AlIrO3 (Pc, monoclinic)
functional: DFT-r2SCAN
remark: the magnetic order is undecided
net magnetic moment: 0.02 μB/atom

sodium orthoplumbate (Na4PbO4) (Cmcm, orthorhombic)
functional: DFT-r2SCAN
shear modulus: 21 GPa
Young's modulus: 56 GPa